We ran r2SCAN on the (221) surface plane of NSc3Zr (Pm-3m) and found that its surface energy σ is 1.55 J m-2.
We ran r2SCAN on the (001) surface plane of coesite (O2Si) (remark: may be polar) and found that its surface energy σ is 2.22 J m-2. Measurements on O2Si (phase not stated) find a mean surface energy of 0.287 J/m².
We ran r2SCAN on the (011) surface plane of Al5Re3Sm4 (Amm2) and found that its surface energy σ is 1.35 J m-2.
When the (2-1-12) surface plane of AlHf3N5 (P-31m) is calculated with r2SCAN, the surface energy σ is 1.02 J m-2.
We ran r2SCAN on the (1-10) surface of EuGa3Nb12O35F (P1) and found that its surface energy σ is 0.62 J m-2.
When the (031) surface of Ga2Al7 (Immm) is calculated with r2SCAN, the surface energy σ is 0.80 J m-2.
When the (40-41) surface plane of AlRu7Ti6 (R-3) is calculated with r2SCAN, the surface energy σ is 3.05 J m-2.
We ran r2SCAN on the (111) surface plane of PtZn3 (Cm) and found that its surface energy σ is 1.28 J m-2.
We ran r2SCAN on the (0001) surface plane of B8Cd4SnZr5 (R3m) and found that its surface energy σ is 0.60 J m-2.
We ran r2SCAN on the (01-15) surface plane of AuCrO2 (R-3m) (remark: may be polar) and found that its surface energy σ is 1.27 J m-2.
We ran r2SCAN on the (001) surface plane of Co2P2Sc (I4/mmm) and found that its surface energy σ is 1.48 J m-2.
When the (101) surface plane of C2TaU (Pnma) is calculated with r2SCAN, the surface energy σ is 2.50 J m-2.
When the (001) surface plane of Ge3HfMnV2Zr2 (Pmmn) is calculated with r2SCAN, the surface energy σ is 1.96 J m-2.
When the (011) surface of AgScHfO4 (Pmc21) is calculated with r2SCAN (remark: may be polar), the surface energy σ is 1.06 J m-2.
When the (001) surface plane of AgAl2LiO8Zn4 (Pc) is calculated with r2SCAN, the surface energy σ is 1.13 J m-2.
We ran r2SCAN on the (11-20) surface plane of CrLi2O4 (R-3) (spin-unpolarized) and found that its surface energy σ is 0.44 J m-2.